Computed values

When copper thallium aluminum sulfide (Cu2TlAlS4) (space group I-4) is calculated with DFT (r2SCAN), the ΔHf is -0.64 eV atom⁻¹.
When MoNiCu2 (space group P4mm) is calculated with r²SCAN+rVV10, the electronic DOS in a window of about ±0.4 eV centered on the Fermi energy is 0.635 states/eV per atom.